Calculated properties

We ran RPA@r²SCAN on CuHgCo2S4 (space group P2/m) and found that its mixing energy relative to HgCoS2 and CuCoS2 in the R-3m structure is 27.50 meV per atom.